Within DFT (r2SCAN), SnTiO3 (P21/m) (remark: doubtful) is found to have an electron effective mass of 3.44 m₀.

K5CuO4 (C2/m) was studied in r2SCAN-L, where its electron effective mass equals 5.28 m₀.

Within hybrid DFT (HSE06), Ga2CO (R-3m) (remark: doubtful: the gap is so narrow that the bands may be inverted) is found to have an electron effective mass of 0.16 m₀.

Within hybrid DFT (HSE06), In5GaAs2P2Sb2 (C2) is found to have an electron effective mass of 0.04 m₀.

Within rev-vdW-DF2, Ga5Al2P4As3 (R3m) is found to have an electron effective mass of 0.09 m₀.

Within DFT (PBEsol), HgN2 (C2/m) is found to have an electron effective mass of 0.13 m₀.

AgCuIn2S4 (I-42m) was studied in hybrid DFT (HSE06), where its electron effective mass equals 0.14 m₀.

Within DFT (r2SCAN), Al3As2Sb (P3m1) is found to have an electron effective mass of 0.33 m₀.

Within r2SCAN+D4, Na6OSe2 (P-3m1) is found to have an electron effective mass of 0.25 m₀.

AgNaSn2Cl6 (R3) was studied in DFT (PBEsol), where its electron effective mass equals 0.94 m₀.

BaSrHf3Se8 (Cm) was studied in vdW-DF-cx (remark: doubtful), where its electron effective mass equals 0.56 m₀.

Within DFT (r2SCAN), Y3BiO2S4 (Cm) is found to have an electron effective mass of 0.52 m₀.

ScBi3Se4Cl4 (Cm) was studied in r2SCAN+D3(BJ)-ATM, where its electron effective mass equals 0.32 m₀.

Within DFT (PBEsol), SrAl4S7 (C2/c) is found to have an electron effective mass of 0.31 m₀.

Within DFT (r2SCAN), Cd4Zn3Se7 (R3m) is found to have an electron effective mass of 0.10 m₀.

RbKSe (F-43m) was studied in TASK, where its electron effective mass equals 0.41 m₀.